Relaxed structures from a DFT study of these cases:
- N on Si's site with added H near the interface of pseudomorphic Si0.5Ge0.5 on Si(001)
- N on Si's site near the interface of pseudomorphic Si0.5Ge0.5 on Si(001)

They can include metastable forms and reference structures, such as a clean host or a free molecule. Learned potentials proposed many of the starting structures, and made any amorphous part.

A periodic cell (Ge60NSi179, charge +1), relaxed in r2SCAN:
240
Lattice="12.174 0 0 0 12.174 0 0 0 33.1968" pbc="T T T"
Ge 7.897 0.594 0.698
Si 11.578 1.815 0.681
Si 3.032 3.02 0.735
Si 6.662 4.263 0.676
Ge 10.334 5.468 0.673
Ge 1.823 6.668 0.72
Si 5.454 7.96 0.694
Ge 9.106 9.158 0.708
Ge 0.615 10.307 0.702
Si 4.256 11.569 0.731
Ge 0.017 0.018 2.116
Si 3.645 1.206 2.119
Ge 7.242 2.452 2.115
Ge 10.989 3.626 2.107
Si 2.407 4.815 2.118
Ge 6.069 6.107 2.06
Ge 9.78 7.315 2.136
Si 1.222 8.496 2.129
Si 4.886 9.761 2.102
Si 8.474 10.96 2.133
Si 1.856 0.612 3.521
Si 5.439 1.791 3.525
Ge 9.12 3.042 3.528
Si 0.62 4.257 3.527
Ge 4.225 5.474 3.507
Ge 7.894 6.729 3.533
Si 11.63 7.88 3.525
Ge 3.051 9.148 3.515
Si 6.677 10.362 3.518
Ge 10.312 11.557 3.515
Si 6.08 -0.001 4.909
Ge 1.222 2.429 4.95
Si 0.022 6.065 4.896
Si 3.645 7.305 4.907
Si 7.286 8.563 4.904
Ge 10.992 9.704 4.914
Si 2.465 11.003 4.913
Ge 9.724 1.214 4.998
Ge 4.862 3.62 4.951
Ge 8.495 4.873 4.972
Si 7.851 0.619 6.337
Ge 1.843 6.662 6.319
Ge 5.473 7.904 6.295
Ge 9.123 9.092 6.33
Ge 0.644 10.423 6.344
Si 4.266 11.599 6.285
Si 11.576 1.819 6.383
Si 3.036 3.058 6.372
Si 6.687 4.22 6.363
Ge 10.393 5.479 6.356
Si 7.27 2.417 7.73
Si 10.996 3.63 7.737
Ge 1.207 8.525 7.744
Ge 4.858 9.78 7.705
Ge 8.558 10.991 7.731
Si 0.016 0.046 7.795
Ge 3.663 1.22 7.752
Si 2.466 4.854 7.757
Ge 6.085 6.053 7.76
Si 9.725 7.281 7.766
Ge 9.138 3.016 9.095
Si 7.926 6.695 9.129
Si 1.829 0.632 9.175
Si 5.488 1.87 9.156
Ge 0.634 4.247 9.169
Si 4.25 5.446 9.161
Ge 11.533 7.906 9.19
Ge 3.041 9.158 9.182
Ge 6.706 10.372 9.154
Si 10.39 11.552 9.15
Ge 8.521 4.873 10.528
Si 2.42 11.005 10.541
Ge 6.121 0.067 10.58
Ge 9.759 1.184 10.568
Si 1.284 2.433 10.591
Si 4.842 3.646 10.551
Si 0.045 6.083 10.579
Ge 3.671 7.272 10.587
Ge 7.324 8.501 10.567
Si 10.931 9.758 10.563
Ge 0.606 10.369 11.945
Si 7.947 0.625 12.015
Ge 11.631 1.806 11.992
Si 3.066 3.07 11.99
Ge 6.675 4.227 11.968
Ge 10.376 5.496 11.955
Si 1.837 6.646 11.98
Si 5.503 7.891 11.971
Si 9.137 9.185 11.961
Ge 4.228 11.614 11.959
Ge 4.903 9.735 13.341
Si 3.662 1.264 13.367
Si 7.342 2.425 13.386
Ge 10.977 3.656 13.419
Si 2.462 4.881 13.401
Ge 6.068 6.088 13.42
Ge 9.702 7.347 13.375
Ge 1.245 8.499 13.354
Si 8.573 10.983 13.357
Si 0.037 12.152 13.41
Si 10.378 11.561 14.748
Ge 1.88 0.598 14.8
Ge 5.488 1.842 14.787
Si 9.107 3.077 14.782
Si 0.651 4.286 14.77
Si 4.245 5.502 14.846
Si 7.915 6.669 14.799
Ge 11.559 7.945 14.806
Ge 3.093 9.082 14.812
Ge 6.749 10.386 14.774
Ge 9.778 1.223 16.146
Si 6.09 0.005 16.199
Ge 1.242 2.476 16.193
Si 4.874 3.683 16.186
Si 8.526 4.871 16.178
Ge 0.033 6.079 16.207
Ge 7.319 8.503 16.198
Si 11 9.811 16.175
Si 3.712 7.319 16.276
Ge 2.541 10.928 16.274
Si 7.888 0.646 17.543
Si 6.698 4.273 17.542
Si 9.184 9.12 17.544
Si 11.572 1.854 17.581
Si 3.088 3.064 17.579
Si 10.332 5.474 17.565
Si 1.873 6.708 17.597
Si 0.623 10.355 17.581
Si 5.524 7.984 17.697
Si 4.4 11.54 17.703
Si 8.732 11.04 18.762
Si 0.024 0.021 18.902
Si 3.664 1.224 18.924
Si 7.294 2.449 18.922
Si 10.942 3.667 18.937
Si 2.454 4.869 18.945
Si 6.096 6.077 18.929
Si 9.762 7.316 18.931
Si 1.255 8.536 18.934
Si 5.094 9.808 19.24
Si 1.837 0.6 20.293
Si 5.519 1.678 20.278
Si 9.097 3.106 20.285
Si 0.607 4.264 20.284
Si 4.288 5.424 20.303
Si 7.863 6.848 20.265
Si 11.588 7.925 20.288
Si 3.085 9.127 20.314
Si 10.367 11.61 20.304
N 6.367 10.232 20.532
Si 7.094 8.8 21.483
Si 6.089 11.82 21.479
Si 9.699 1.257 21.64
Si 1.202 2.427 21.639
Si 4.892 3.553 21.64
Si 8.473 4.968 21.63
Si 12.159 6.086 21.646
Si 10.927 9.746 21.634
Si 3.635 7.262 21.655
Si 2.404 10.933 21.66
Si 7.855 0.498 22.899
Si 9.013 9.195 22.898
Si 11.541 1.829 22.997
Si 3.035 3.024 22.993
Si 6.683 4.253 22.986
Si 10.317 5.493 22.988
Si 1.803 6.682 23.009
Si 5.456 7.936 22.972
Si 0.569 10.347 23.009
Si 4.261 11.521 22.971
Si 3.657 1.194 24.33
Si 7.268 2.371 24.28
Si 10.927 3.658 24.347
Si 6.073 6.093 24.329
Si 9.658 7.341 24.285
Si 12.147 0.003 24.361
Si 2.419 4.853 24.354
Si 1.184 8.516 24.357
Si 4.83 9.72 24.369
Si 8.506 10.956 24.361
Si 1.82 0.598 25.697
Si 5.467 1.815 25.695
Si 9.094 2.998 25.671
Si 0.583 4.256 25.708
Si 4.244 5.484 25.698
Si 7.888 6.691 25.698
Si 11.499 7.925 25.677
Si 3.005 9.122 25.725
Si 6.669 10.337 25.709
Si 10.327 11.562 25.723
Si 8.494 4.841 27.038
Si 12.13 6.094 27.047
Si 9.719 1.212 27.077
Si 1.206 2.43 27.061
Si 4.861 3.65 27.053
Si 3.623 7.295 27.072
Si 7.28 8.511 27.07
Si 10.93 9.734 27.077
Si 2.412 10.956 27.075
Si 6.069 12.167 27.067
Si 7.89 0.601 28.434
Si 11.556 1.819 28.427
Si 3.033 3.045 28.419
Si 6.68 4.25 28.425
Si 10.318 5.457 28.413
Si 1.788 6.696 28.422
Si 5.453 7.901 28.428
Si 9.103 9.123 28.436
Si 0.589 10.346 28.432
Si 4.242 11.563 28.43
Si 3.637 1.219 29.789
Si 7.284 2.425 29.798
Si 10.947 3.644 29.789
Si 2.417 4.871 29.783
Si 6.064 6.075 29.788
Si 9.71 7.286 29.784
Si 1.2 8.524 29.792
Si 4.852 9.731 29.783
Si 8.502 10.954 29.799
Si 12.167 12.172 29.796
Si 11.542 7.907 31.138
Si 10.339 11.567 31.148
Si 1.823 0.603 31.164
Si 5.452 1.825 31.163
Si 9.119 3.031 31.151
Si 0.605 4.248 31.151
Si 4.241 5.475 31.16
Si 7.883 6.688 31.154
Si 3.033 9.128 31.154
Si 6.669 10.343 31.152
Si 9.754 1.217 32.519
Si 1.224 2.43 32.531
Si 4.832 3.646 32.535
Si 8.476 4.849 32.504
Si 12.17 6.085 32.486
Si 3.658 7.314 32.52
Si 7.268 8.518 32.513
Si 10.942 9.738 32.495
Si 2.461 10.955 32.527
Si 6.045 12.162 32.515

A periodic cell (Ge60NSi179, net moment 1 μB), relaxed in r2SCAN:
240
Lattice="12.174 0 0 0 12.174 0 0 0 33.1968" pbc="T T T"
Ge 7.907 0.598 0.694
Si 11.587 1.82 0.677
Si 3.041 3.024 0.732
Si 6.672 4.267 0.673
Ge 10.344 5.473 0.669
Ge 1.831 6.672 0.717
Si 5.463 7.965 0.691
Ge 9.115 9.163 0.704
Ge 0.625 10.313 0.7
Si 4.265 11.574 0.728
Ge 0.022 0.022 2.115
Si 3.65 1.21 2.117
Ge 7.247 2.455 2.113
Ge 10.994 3.63 2.105
Si 2.412 4.818 2.117
Ge 6.073 6.11 2.059
Ge 9.784 7.318 2.134
Si 1.226 8.499 2.127
Si 4.89 9.764 2.101
Si 8.478 10.963 2.131
Si 1.859 0.615 3.521
Si 5.442 1.794 3.525
Ge 9.124 3.045 3.529
Si 0.624 4.26 3.527
Ge 4.228 5.476 3.507
Ge 7.897 6.731 3.534
Si 11.634 7.882 3.525
Ge 3.054 9.15 3.516
Si 6.68 10.364 3.517
Ge 10.316 11.559 3.515
Si 6.078 0 4.91
Si 0.021 6.067 4.898
Si 3.645 7.306 4.911
Si 7.284 8.565 4.906
Ge 10.991 9.704 4.915
Si 2.463 11.004 4.914
Ge 9.722 1.215 4.999
Ge 1.221 2.429 4.952
Ge 4.86 3.62 4.954
Ge 8.494 4.875 4.975
Si 7.848 0.619 6.339
Ge 1.841 6.661 6.324
Ge 5.471 7.905 6.301
Ge 9.12 9.092 6.333
Ge 0.642 10.419 6.347
Si 4.263 11.598 6.289
Si 11.573 1.818 6.386
Si 3.034 3.057 6.376
Si 6.684 4.221 6.367
Ge 10.392 5.479 6.359
Si 7.264 2.416 7.733
Si 10.99 3.628 7.741
Ge 4.849 9.778 7.712
Ge 8.549 10.99 7.735
Si 0.008 0.042 7.798
Ge 3.655 1.217 7.758
Si 2.46 4.851 7.763
Ge 6.077 6.054 7.768
Si 9.718 7.281 7.771
Ge 1.199 8.523 7.752
Ge 9.131 3.014 9.099
Si 7.92 6.693 9.137
Si 1.819 0.625 9.18
Si 5.483 1.867 9.16
Ge 0.627 4.24 9.176
Si 4.24 5.447 9.17
Ge 11.524 7.9 9.2
Ge 3.031 9.155 9.193
Ge 6.698 10.369 9.16
Si 10.382 11.549 9.155
Ge 8.514 4.871 10.535
Ge 6.109 0.063 10.588
Ge 9.746 1.18 10.573
Si 1.268 2.421 10.597
Si 4.834 3.642 10.554
Si 0.031 6.073 10.588
Ge 3.651 7.269 10.602
Ge 7.311 8.499 10.576
Si 10.916 9.755 10.571
Si 2.401 11 10.555
Si 7.937 0.616 12.023
Ge 11.614 1.797 12.002
Si 3.055 3.059 11.987
Ge 6.667 4.221 11.972
Ge 10.368 5.479 11.973
Si 1.812 6.647 11.998
Si 5.488 7.888 11.981
Si 9.123 9.182 11.972
Ge 0.585 10.366 11.96
Ge 4.217 11.607 11.966
Si 3.648 1.259 13.372
Si 7.334 2.42 13.392
Ge 10.952 3.637 13.443
Si 2.442 4.865 13.398
Ge 6.057 6.081 13.424
Ge 9.693 7.34 13.379
Ge 1.201 8.494 13.381
Ge 4.886 9.73 13.356
Si 8.559 10.977 13.374
Si 0 12.144 13.429
Ge 1.855 0.6 14.79
Ge 5.481 1.834 14.787
Si 9.09 3.033 14.818
Si 0.637 4.273 14.778
Si 4.226 5.483 14.833
Si 7.909 6.66 14.798
Ge 11.513 7.962 14.849
Ge 3.066 9.081 14.815
Ge 6.733 10.379 14.79
Si 10.352 11.552 14.784
Si 6.077 0.008 16.211
Ge 9.695 1.173 16.22
Ge 1.212 2.46 16.207
Si 4.862 3.675 16.184
Si 8.52 4.861 16.173
Ge 0.02 6.075 16.207
Ge 7.323 8.488 16.204
Si 3.687 7.297 16.253
Si 10.903 9.804 16.253
Ge 2.482 10.929 16.266
Si 6.692 4.269 17.536
Si 7.843 0.537 17.648
Si 11.54 1.825 17.588
Si 3.075 3.051 17.576
Si 10.326 5.463 17.563
Si 1.863 6.704 17.594
Si 5.502 7.959 17.648
Si 0.581 10.353 17.59
Si 9.085 9.174 17.655
Si 4.355 11.537 17.66
Si 3.643 1.209 18.927
Si 7.281 2.438 18.907
Si 10.936 3.654 18.934
Si 2.454 4.866 18.939
Si 6.106 6.084 18.919
Si 9.769 7.314 18.915
Si 1.281 8.548 18.931
Si 12.1 12.16 18.937
Si 5.127 9.812 19.113
Si 8.26 10.873 19.117
Si 1.794 0.589 20.276
Si 5.501 1.726 20.274
Si 9.095 3.077 20.279
Si 0.607 4.26 20.277
Si 4.293 5.444 20.288
Si 7.9 6.806 20.262
Si 11.603 7.929 20.28
Si 3.15 9.155 20.285
N 6.699 10.34 20.282
Si 10.231 11.552 20.29
Si 7.223 8.774 21.442
Si 6.173 11.923 21.446
Si 9.72 1.239 21.638
Si 1.215 2.428 21.63
Si 4.895 3.587 21.634
Si 8.497 4.939 21.623
Si 0.004 6.092 21.635
Si 3.664 7.29 21.633
Si 10.95 9.754 21.631
Si 2.438 10.945 21.635
Si 7.88 0.545 22.918
Si 5.509 7.98 22.91
Si 9.067 9.174 22.911
Si 4.325 11.526 22.91
Si 11.559 1.831 22.987
Si 3.05 3.032 22.981
Si 6.698 4.265 22.981
Si 10.338 5.492 22.98
Si 1.832 6.695 22.989
Si 0.606 10.35 22.989
Si 0.001 0.004 24.346
Si 3.697 1.191 24.295
Si 7.29 2.399 24.296
Si 10.95 3.66 24.34
Si 2.441 4.865 24.34
Si 6.102 6.128 24.295
Si 9.693 7.334 24.296
Si 1.21 8.522 24.344
Si 4.865 9.736 24.335
Si 8.525 10.961 24.34
Si 1.855 0.602 25.672
Si 5.483 1.824 25.688
Si 9.119 3.018 25.676
Si 0.607 4.266 25.698
Si 4.273 5.504 25.673
Si 7.908 6.699 25.691
Si 11.533 7.927 25.676
Si 3.039 9.133 25.699
Si 6.694 10.347 25.695
Si 10.349 11.567 25.706
Si 1.233 2.434 27.042
Si 4.879 3.665 27.037
Si 8.513 4.855 27.04
Si 12.156 6.098 27.046
Si 6.088 0 27.057
Si 9.74 1.217 27.065
Si 3.647 7.307 27.056
Si 7.299 8.521 27.06
Si 10.95 9.741 27.066
Si 2.437 10.961 27.056
Si 7.91 0.607 28.424
Si 11.58 1.825 28.413
Si 3.052 3.056 28.407
Si 6.695 4.257 28.418
Si 10.338 5.47 28.411
Si 1.814 6.705 28.413
Si 5.471 7.909 28.419
Si 9.122 9.131 28.428
Si 0.611 10.354 28.417
Si 4.261 11.569 28.42
Si 0.011 0.005 29.785
Si 3.653 1.227 29.778
Si 7.298 2.43 29.79
Si 10.963 3.649 29.779
Si 2.435 4.878 29.776
Si 6.079 6.082 29.782
Si 9.726 7.296 29.781
Si 1.217 8.533 29.783
Si 4.867 9.737 29.776
Si 8.517 10.96 29.792
Si 9.133 3.037 31.143
Si 0.619 4.256 31.143
Si 7.897 6.694 31.149
Si 11.558 7.916 31.133
Si 3.047 9.135 31.148
Si 6.683 10.349 31.146
Si 10.355 11.573 31.141
Si 1.838 0.611 31.157
Si 5.465 1.83 31.157
Si 4.256 5.481 31.156
Si 9.765 1.222 32.513
Si 1.234 2.437 32.525
Si 4.843 3.65 32.531
Si 8.487 4.853 32.498
Si 0.006 6.091 32.48
Si 3.667 7.319 32.516
Si 7.278 8.522 32.508
Si 10.954 9.744 32.491
Si 2.471 10.961 32.522
Si 6.055 12.166 32.511

A periodic cell (Ge60NSi179, charge +1), relaxed in r2SCAN:
240
Lattice="12.174 0 0 0 12.174 0 0 0 33.1968" pbc="T T T"
Ge 7.907 0.601 0.698
Si 11.587 1.824 0.682
Si 3.041 3.027 0.736
Si 6.669 4.271 0.678
Ge 10.342 5.476 0.676
Ge 1.831 6.675 0.724
Si 5.462 7.968 0.697
Ge 9.116 9.167 0.711
Ge 0.627 10.316 0.705
Si 4.266 11.577 0.732
Ge 0.022 0.024 2.119
Si 3.65 1.211 2.119
Ge 7.247 2.457 2.116
Ge 10.994 3.632 2.109
Si 2.412 4.819 2.12
Ge 6.072 6.112 2.063
Ge 9.783 7.32 2.14
Si 1.226 8.501 2.132
Si 4.89 9.766 2.105
Si 8.479 10.966 2.135
Si 1.861 0.612 3.523
Si 5.444 1.791 3.526
Ge 9.125 3.042 3.53
Si 0.625 4.257 3.529
Ge 4.229 5.474 3.511
Ge 7.898 6.729 3.537
Si 11.635 7.88 3.527
Ge 3.056 9.148 3.518
Si 6.681 10.362 3.519
Ge 10.318 11.557 3.517
Si 0.023 6.063 4.899
Si 3.646 7.302 4.912
Si 7.285 8.561 4.908
Ge 10.991 9.7 4.916
Si 2.464 11 4.915
Si 6.079 12.17 4.91
Ge 9.725 1.211 4.999
Ge 1.223 2.425 4.951
Ge 4.863 3.616 4.954
Ge 8.496 4.871 4.974
Si 7.851 0.611 6.336
Ge 1.844 6.654 6.324
Ge 5.473 7.897 6.3
Ge 9.123 9.085 6.333
Ge 0.644 10.411 6.346
Si 4.265 11.59 6.287
Si 11.577 1.811 6.383
Si 3.037 3.049 6.374
Si 6.688 4.213 6.366
Ge 10.395 5.472 6.358
Si 7.269 2.406 7.73
Si 10.994 3.619 7.737
Ge 1.201 8.513 7.75
Ge 4.851 9.77 7.71
Ge 8.552 10.982 7.733
Si 0.01 0.032 7.794
Ge 3.658 1.207 7.754
Si 2.464 4.841 7.759
Ge 6.082 6.044 7.765
Si 9.722 7.272 7.768
Ge 9.138 2.999 9.095
Si 7.924 6.682 9.133
Si 1.823 0.611 9.173
Si 5.487 1.852 9.153
Ge 0.632 4.228 9.171
Si 4.246 5.432 9.164
Ge 11.527 7.886 9.198
Ge 3.034 9.143 9.188
Ge 6.702 10.356 9.155
Si 10.385 11.537 9.151
Si 4.839 3.625 10.546
Ge 8.52 4.856 10.526
Si 2.404 10.987 10.549
Ge 6.114 0.049 10.581
Ge 9.753 1.166 10.572
Si 1.271 2.406 10.588
Si 0.037 6.057 10.584
Ge 3.657 7.254 10.592
Ge 7.315 8.486 10.571
Si 10.92 9.742 10.565
Si 7.942 0.599 12.015
Ge 11.624 1.779 12
Si 3.059 3.038 11.974
Ge 6.675 4.201 11.959
Ge 10.374 5.454 11.966
Si 1.822 6.629 11.988
Si 5.492 7.87 11.972
Si 9.129 9.165 11.964
Ge 0.588 10.353 11.953
Ge 4.222 11.59 11.956
Ge 4.892 9.714 13.345
Si 3.652 1.24 13.361
Si 7.34 2.402 13.383
Ge 10.954 3.612 13.444
Si 2.444 4.839 13.381
Ge 6.062 6.059 13.407
Ge 9.703 7.319 13.362
Ge 1.216 8.48 13.364
Si 8.566 10.96 13.366
Si 0.01 12.127 13.431
Ge 1.872 0.576 14.793
Ge 5.485 1.816 14.771
Si 9.091 3 14.819
Si 0.645 4.251 14.77
Si 4.229 5.451 14.809
Si 7.92 6.63 14.773
Ge 11.532 7.935 14.822
Ge 3.073 9.069 14.807
Ge 6.741 10.355 14.777
Si 10.358 11.534 14.778
Ge 9.685 1.137 16.234
Ge 1.212 2.437 16.2
Si 4.863 3.65 16.171
Si 8.526 4.838 16.16
Ge 0.03 6.057 16.193
Si 3.683 7.26 16.218
Ge 7.338 8.456 16.174
Si 10.939 9.776 16.219
Si 6.08 12.165 16.189
Ge 2.508 10.911 16.282
Si 6.697 4.238 17.518
Si 10.339 5.437 17.544
Si 11.539 1.804 17.583
Si 3.073 3.037 17.566
Si 1.868 6.696 17.582
Si 5.504 7.898 17.587
Si 9.13 9.126 17.598
Si 0.592 10.341 17.586
Si 7.821 0.486 17.661
Si 4.397 11.519 17.675
Si 3.622 1.192 18.923
Si 7.292 2.42 18.902
Si 10.943 3.638 18.924
Si 2.454 4.859 18.929
Si 6.12 6.055 18.899
Si 9.797 7.287 18.894
Si 1.313 8.548 18.927
Si 12.071 12.138 18.935
Si 5.223 9.734 19.079
Si 8.232 10.747 19.081
N 6.805 10.006 20.032
Si 7.933 6.742 20.237
Si 1.766 0.592 20.273
Si 5.444 1.865 20.252
Si 9.101 3.063 20.273
Si 0.606 4.262 20.271
Si 4.283 5.486 20.27
Si 11.623 7.926 20.267
Si 3.195 9.172 20.283
Si 10.19 11.515 20.291
Si 7.237 8.738 21.324
Si 9.722 1.235 21.625
Si 1.203 2.436 21.629
Si 8.513 4.913 21.623
Si 0.005 6.093 21.63
Si 3.653 7.31 21.637
Si 10.96 9.745 21.625
Si 2.43 10.96 21.623
Si 4.861 3.681 21.672
Si 6.009 0.236 21.802
Si 5.513 8.022 22.869
Si 9.047 9.197 22.869
Si 7.939 0.638 23.025
Si 11.552 1.84 22.989
Si 3.021 3.063 22.993
Si 6.7 4.305 22.99
Si 10.339 5.504 22.98
Si 1.822 6.71 22.99
Si 0.605 10.358 22.987
Si 4.22 11.57 23.017
Si 12.166 0.014 24.345
Si 10.948 3.676 24.343
Si 6.105 6.181 24.287
Si 9.675 7.358 24.276
Si 1.205 8.537 24.346
Si 4.872 9.749 24.345
Si 8.514 10.96 24.349
Si 3.646 1.269 24.37
Si 7.281 2.489 24.37
Si 2.426 4.896 24.355
Si 1.814 0.623 25.712
Si 5.474 1.851 25.726
Si 9.137 3.057 25.715
Si 0.598 4.284 25.71
Si 4.276 5.53 25.666
Si 7.908 6.725 25.694
Si 11.518 7.946 25.666
Si 3.036 9.143 25.7
Si 6.688 10.364 25.711
Si 10.343 11.575 25.708
Si 12.142 6.121 27.047
Si 6.083 0.015 27.075
Si 9.736 1.228 27.074
Si 1.215 2.463 27.07
Si 4.873 3.703 27.057
Si 8.509 4.893 27.062
Si 3.644 7.322 27.062
Si 7.297 8.537 27.073
Si 10.945 9.752 27.07
Si 2.434 10.971 27.065
Si 7.908 0.621 28.436
Si 11.568 1.838 28.433
Si 3.046 3.076 28.42
Si 6.694 4.277 28.434
Si 10.338 5.492 28.427
Si 1.807 6.719 28.414
Si 5.468 7.921 28.426
Si 9.12 9.145 28.437
Si 0.607 10.362 28.423
Si 4.255 11.581 28.43
Si 0.01 0.013 29.792
Si 3.65 1.242 29.784
Si 7.296 2.444 29.799
Si 10.955 3.665 29.793
Si 2.425 4.896 29.785
Si 6.075 6.099 29.796
Si 9.722 7.314 29.795
Si 1.214 8.543 29.789
Si 4.864 9.748 29.785
Si 8.516 10.972 29.802
Si 11.558 7.924 31.142
Si 10.355 11.581 31.148
Si 1.837 0.619 31.162
Si 5.464 1.839 31.163
Si 9.129 3.047 31.154
Si 0.615 4.265 31.153
Si 4.25 5.491 31.163
Si 7.895 6.705 31.16
Si 3.045 9.141 31.154
Si 6.682 10.357 31.153
Si 6.054 0 32.516
Si 9.764 1.229 32.52
Si 1.232 2.443 32.53
Si 4.841 3.658 32.536
Si 8.484 4.862 32.507
Si 0.003 6.099 32.489
Si 3.664 7.327 32.523
Si 7.276 8.532 32.518
Si 10.953 9.752 32.499
Si 2.471 10.968 32.526
